Simulation summary

## F⁻ production by DEA to gas-phase InF<sub>2</sub>(NH<sub>2</sub>) with InF(NH<sub>2</sub>) as the neutral fragment
ωB97M-V//ωB97X-D3(BJ) results
remark: not checked against measurements
thermochemical threshold at 0 K: 1.30 eV